Task: estimate the r²SCAN+rVV10 result for a sheet of HfPtS₂Te₂ (remark: doubtful).
Answer: N(E) within ~0.2 eV of EF 0.265 states/eV per atom